First-principles data

Crystal  Symmetry  System  Method  Remark  top zone-centre optical mode [cm-1]
SrHgSn  #186  +2% uniaxial strain along [0001]  PET-MAD-S 1.6 (machine-learned potential)  without LO-TO splitting  132